Simulation summary

We ran harmonic transition-state theory on RPBE//rev-vdW-DF2 on the surface reaction RuO(C6H6)_ads → Ru(C6H6)_ads + O_ads on single-crystal Ru(0001) and found that its log10 of the forward rate constant in s⁻¹ (200 °C) is 13.0, its log10 of the forward rate constant in s⁻¹ (300 °C) is 13.1, its log10 of the forward rate constant in s⁻¹ (400 °C) is 13.1 and its log10 of the backward rate constant in s⁻¹ (300 °C, per site at unit coverages) is 2.2.
We ran harmonic transition-state theory on optB88-vdW//rev-vdW-DF2 on the reaction RhO(Cp)* → RhO* + (Cp)* on Rh(211) (remark: the same calculation in rev-vdW-DF2 missed its lab check on barriers; a bond is so stretched that an adsorbate may be little more than its pieces; the saddle has no imaginary mode on a rigid slab) and found that its log10 of the forward rate constant in s⁻¹ (200 °C) is 10.6, its log10 of the forward rate constant in s⁻¹ (300 °C) is 11.1 and its log10 of the forward rate constant in s⁻¹ (400 °C) is 11.4.
When Si2* → 2 Si* on Mo(321) is calculated with harmonic transition-state theory on rev-vdW-DF2 (remark: this method missed its lab check on barriers; an adsorbate's atoms are at most weakly bonded to each other), the log10 of the forward rate constant in s⁻¹ (200 °C) is 9.0, the log10 of the forward rate constant in s⁻¹ (300 °C) is 9.6 and the log10 of the forward rate constant in s⁻¹ (400 °C) is 10.1.
When the reaction Zn(hfac)* → Zn* + hfac* on Ir(111) (hfac: hexafluoroacetylacetonate) is calculated with harmonic transition-state theory on optB88-vdW//rev-vdW-DF2 (remark: the same calculation in rev-vdW-DF2 missed its lab check on barriers), the log10 of the forward rate constant in s⁻¹ (200 °C) is 6.8, the log10 of the forward rate constant in s⁻¹ (300 °C) is 7.7, the log10 of the forward rate constant in s⁻¹ (400 °C) is 8.4 and the log10 of the backward rate constant in s⁻¹ (300 °C, per site at unit coverages) is 11.5.
When HCHO* → HCO* + H* on the Si-terminated C54-TiSi2(111) surface is calculated with harmonic transition-state theory on r2SCAN+rVV10//rev-vdW-DF2 (remark: the same calculation in rev-vdW-DF2 missed its lab check on barriers), the log10 of the forward rate constant in s⁻¹ (200 °C) is 2.9, the log10 of the forward rate constant in s⁻¹ (300 °C) is 4.6, the log10 of the forward rate constant in s⁻¹ (400 °C) is 5.9, the log10 of the backward rate constant in s⁻¹ (300 °C, per site at unit coverages) is 6.6 and the log10 of the reaction probability per collision from the gas (300 °C) is 0.0.
When SiHCH3* → CH3* + SiH* on hex. MoSi2(10-11) (Si-term.) is calculated with harmonic transition-state theory on r2SCAN+rVV10//rev-vdW-DF2 (remark: the same calculation in rev-vdW-DF2 missed its lab check on barriers), the log10 of the forward rate constant in s⁻¹ (200 °C) is 0.5, the log10 of the forward rate constant in s⁻¹ (300 °C) is 2.6, the log10 of the forward rate constant in s⁻¹ (400 °C) is 4.1 and the log10 of the backward rate constant in s⁻¹ (300 °C, per site at unit coverages) is 0.4.
We ran harmonic transition-state theory on RPBE//rev-vdW-DF2 on the *Al(CH3CH(CH2)CH3)2 + *CoCl2 → *Al(CH3CH(CH2)CH3)2Cl + *CoCl step over the Al–Co-terminated CoAl (110) facet (remark: the program warned about an electronic state; the barrier may be too low, as DFT didn't follow the whole path) and found that its log10 of the forward rate constant in s⁻¹ (200 °C, per site at unit coverages) is 10.8, its log10 of the forward rate constant in s⁻¹ (300 °C, per site at unit coverages) is 11.2, its log10 of the forward rate constant in s⁻¹ (400 °C, per site at unit coverages) is 11.5 and its log10 of the backward rate constant in s⁻¹ (300 °C, per site at unit coverages) is 4.8.